DFT results

[r2SCAN on r2SCAN+rVV10 geometries] free-standing (001) slab of polar orthorhombic (Pca21) HfO2 with 6 cation layers, c-axis polarization, 1×2 cell (52 Å²) containing 1 O vacancy and 2 In in place of Hf, the dopants in the outermost cation plane on the P− side, with 2 OH⁻ adsorbed on P+ and 2 H⁺ on P− (remark: the same calculation in r2SCAN+rVV10 missed its lab check): segregation energy from the film's middle (negative if favorable) = -0.340 eV per In